DFT results

A surface Si atom (bonded to 3 O, and to C of the adsorbate; 1.4 Å below the adsorbate-free surface's top heavy atom) beside reacted MgCp2 (split into C5H5Mg (on O) and C5H5 (on Si)) on dried amorphous SiO2, with strained, exposed Si and 1.4 free OH per nm² (coverage 0.69 per nm²) was studied in PBEsol ΔSCF on r²SCAN+rVV10 geometries (remark: its lab check passed, but had no case like this; one small patch, and a learned potential made the glass; the surface is metastable, as it has a lower form; other products may be lower), where its binding energy Eb of the silicon 2p3/2 level with respect to the vacuum level of the surface without adsorbates (calibrated to one measured line) equals 108.01 eV and its Si 2p3/2 relative binding energy (substrate line set to zero) equals -0.56 eV.
A surface Si atom (bonded to Cl and 2 Si, and to Cl of the adsorbate; 2.0 Å below the adsorbate-free surface's top heavy atom) beside reacted Cl2 (split into 2 × Cl (on Si)) on chlorine-passivated Si(100)-2×1 surface with a single Cl on every dimer atom (θ = 0.85 nm⁻²) was studied in PBEsol ΔSCF on r²SCAN+rVV10 geometries (remark: other products may be lower), where its binding energy Eb of the silicon 2p3/2 level with respect to the vacuum level of the surface without adsorbates (calibrated to one measured line) equals 106.54 eV and its Si 2p3/2 relative binding energy (substrate line set to zero) equals 1.54 eV.